rev-vdW-DF2 run on single Si adatom on bare C54-TiSi2(001) (remark: the same calculation in r2SCAN+rVV10 missed its lab check on barriers; the thin slab distorts; the surface is metastable, as it has a lower form) finished: hopping diffusion barrier E_hop along the lowest-barrier direction = 0.908 eV, ΔE_hop, second easiest direction = 0.909 eV
ωB97M-V//ωB97X-D3(BJ) run on gas-phase dissociation AlMe2(SiMe3)⁻ → AlMe(SiMe3) + CH3⁻ (remark: not checked against measurements) finished: D(0 K) = 3.64 eV
DFT-LDA run on HfO₂ (polar orthorhombic, No. 29) doped with Al and Nb on 6.25% and 6.25% of the cation sites respectively, (001) film at 0% biaxial strain, one quasi-random Hf28Al2Nb2O64 cell, single domain, axis 1 the long one and 3 along the polarization as counted from fluorite (remark: not checked against measurements) finished: second-order elastic constant C11 = 390 GPa, second-order elastic constant C22 = 406 GPa, second-order elastic constant C33 = 402 GPa, second-order elastic constant C23 = 139 GPa, second-order elastic constant C13 = 120 GPa, second-order elastic constant C12 = 152 GPa
optB86b-vdW on r2SCAN geometries run on scandium trialuminide (Al₃Sc) (Pm3̄m), Cr dopant on a Sc site (remark: not checked against measurements) finished: Cr impurity formation energy, referenced to bulk Cr and bulk Sc = 2.31 eV
HSE06-D3(BJ)//r2SCAN+rVV10 run on H-passivated Si(111) with a single H on every outermost Si atom, reaction Si-H* + InMe3 → Si-InMe2* + CH4 (ligand exchange on a hydrogen-ended surface), 1.15 nm² cell (remark: not checked against measurements) finished: energy of adsorption of the unreacted species (exothermic taken as negative) = -0.56 eV, reaction energy from separated reactants to separated products = -1.40 eV, energy of the adsorbed products relative to the separated reactants, prior to desorption = -1.57 eV, desorption energy E_des of the gaseous product = 0.17 eV
ωB97M-V/SMD//B3LYP-D4 run on the third intermediate in the aqueous cleavage of the Si-O bond of Si(OSiH3)3-OH (a cluster model of SiO2) by water, 3 further explicit waters, in pure water, associative path; at this point: adduct finished: Si(central)–O(leaving) Wiberg index = 0.33, intrinsic atomic orbital partial charge on the central silicon atom = 1.87 e, intrinsic atomic orbital (IAO) charge of the departing oxygen = -0.71 e
r2SCAN meta-GGA run on H interstitial near the nitrided SiO₂/4H-SiC interface on the polar faces, 1.2 Å into the amorphous SiO2 from interface 2, the C face, (000-1), of 4H-SiC against nitrided SiO2, bonded to 1 N at charge +1, bonded to 1 O at charge -1, Fermi level at the VBM of 4H-SiC, against H2 molecules (remark: one site in one model; the H stays a proton, with its electrons on the stack's own atoms; not checked against measurements) finished: formation energy (q = 0) = 0.60 eV, formation energy (q = -1) = 2.10 eV
rev-vdW-DF2 run on β-Si3N4(0001) with 6.0 NH2 and 6.0 NH per nm², band of the antisymmetric N-H stretch of hydrogen-bonded NH2 bonded to Si (the higher in wavenumber of 2 such; one mode per cell) at the reacting site after the step N-MoF5* + NH3 → N-MoF4(NH2)* + HF (earlier: MoF6 binds at N-H and loses F as HF; one surface proton had also moved), 1.5 nm² cell (remark: such values missed their lab check in r2SCAN+rVV10; the product may have lower forms) finished: vibrational frequency in the harmonic approximation = 3547 cm-1
r2SCAN meta-GGA run on wurtzite ZnO with Cd on 25% of the cation sites, stress-free, one quasi-random Zn36Cd12O48 cell, lowest unconstrained path found for polarization reversal in 48 formula units (remark: not checked against measurements) finished: ferroelectric switching energy barrier = 53.8 meV per formula unit
HSE06 on r2SCAN geometries run on SiGe (space group F-43m) doped with 8.7×10²⁰ cm⁻³ Sn occupying 3.7% of the Ge sublattice, ordered alloy, periodic array of neutral dopants, at the undoped r2SCAN lattice, no spin-orbit coupling (remark: not checked against measurements) finished: dopant-induced VB edge shift (host-core reference) = 0.037 eV, spectral weight retained by the valence band edge = 98 %, Sn-projected weight of the valence-band edge = 4.3 %, host-core-aligned shift of the conduction band minimum (CBM) with doping = 0.004 eV, retained spectral weight at the conduction band minimum (CBM) = 99 %, Sn character at the bottom of the conduction band = 2.2 %
PBEsol (partly with r2SCAN force constants) + T-matrix and Boltzmann transport run on 3C-SiC (F-43m), Mo on Si's site, neutral, 2 unpaired electrons (remark: the same calculation in r2SCAN missed its lab check; leaves out scattering by the defect's spin or reorientation; may not be converged in the phonon mesh; from a small supercell, whose images affect the defect strongly) finished: lattice contribution to the thermal conductivity at 300 K with 1 × 10¹⁷ defects per cm³ = 478 W m⁻¹ K⁻¹, phononic thermal conductivity at 300 K with 1 × 10¹⁸ defects per cubic centimeter = 451 W m⁻¹ K⁻¹, phononic thermal conductivity at 300 K with 1 × 10¹⁹ defects per cubic centimetre = 364 W m⁻¹ K⁻¹, lattice contribution to the thermal conductivity at 300 K with 1 × 10²⁰ defects per cm³ = 199 W m⁻¹ K⁻¹
LAK on r2SCAN geometries run on In₂O₃ in the amorphous state, In atom (bonded to 5 O; to 6 O without the defect; 2.37 Å from the defect) at an O vacancy (charge 0; the missing O was bonded to 4 In; nearest metals In at 1.6 Å, In at 1.8 Å, In at 2.4 Å, In at 2.5 Å and In at 3.7 Å) (remark: such values missed their lab check, which had only other elements; a learned potential made the glass) finished: QCC C_Q for In-115 = 241 MHz
r2SCAN meta-GGA run on GaN (P63mc), I2 stacking fault on (0001), under 3% compressive strain along the plane's normal, counting the work against that constant stress (remark: not checked against measurements) finished: fault energy per unit area = 67.4 mJ/m²
ωB97M-V//ωB97X-D3(BJ) run on exchange reaction Sn(CH₃)₄(g) + AlH₃(g) → SnH(CH₃)₃(g) + AlH₂(CH₃)(g) (remark: not checked against measurements) finished: ΔH_rxn at 298 K = -20.0 kJ mol⁻¹, ΔrG(100 °C, 1 bar) = -31.8 kJ mol⁻¹, ΔrG(200 °C, 1 bar) = -34.9 kJ mol⁻¹, ΔrG(300 °C, 1 bar) = -38.1 kJ mol⁻¹, ΔrG(400 °C, 1 bar) = -41.2 kJ mol⁻¹
DD-RSH-CAM run on Al₃YN₄ (Cm), W dopant on an Al site, an ordered alloy, on the 2a site with 4 N neighbours at a mean 1.96 Å finished: closest tungsten–nitrogen distance, charge state +3 = 1.84 angstrom, off-center distance of the W dopant, charge state +3 = 0.08 angstrom, closest tungsten–nitrogen distance, charge state +2 = 1.85 angstrom, off-center distance of the W dopant, charge state +2 = 0.05 angstrom, closest tungsten–nitrogen distance, charge state +1 = 1.99 angstrom, off-center distance of the W dopant, charge state +1 = 0.19 angstrom
r2SCAN on r2SCAN+rVV10 geometries run on bare Al(111), C atom (bonded to 2 C and O, and to Al of the surface) of intact adsorbed acetylacetone (enol), coverage 0.91 per nm² finished: atoms-in-molecules (AIM) charge on C in the ground state = -0.19 e, Q_Bader of C (final state, incl. core-hole charge) = -0.83 e, Bader electrons gained by the adsorbate upon core-hole creation (overestimates the charge transfer) = 0.51